DFT results

hexagonal close-packed zirconium / r2SCAN meta-GGA / lowest zone-center optical phonon frequency (negative if imaginary) 89.30 cm-1